In2Se5 (space group I4/m) was studied in GGA-PBEsol, where its ΔE_f equals -0.33 eV per atom.